According to DFT-PBEsol, the C40 TaGe₂ (101̄1) surface has a vacuum work function of 4.52 eV.
At the r2SCAN+rVV10 level, the Ca₂Ni₂Cu (010) surface (space group Cmce, No. 64) (no spin) shows a vacuum work function of 2.82 eV.
At the DFT-r2SCAN level, the ordered PdIn₀.₅Al₀.₅ (110) surface (space group Fm3̄m, No. 225) shows a vacuum work function of 4.66 eV.
According to DFT-r2SCAN, the ordered Sc₂Mg₀.₅Zn₂.₅ (111) surface (space group P4/mmm, No. 123) has a vacuum work function of 3.84 eV.